DFT results

When GeSb$_2$O$_5$ [Cmc2$_1$] is calculated with a calculation of effective masses (r2SCAN on PBE0's structure, without spin-orbit coupling), the energy separation between the VBM and the opposite-spin valence band edge is 0.00 eV.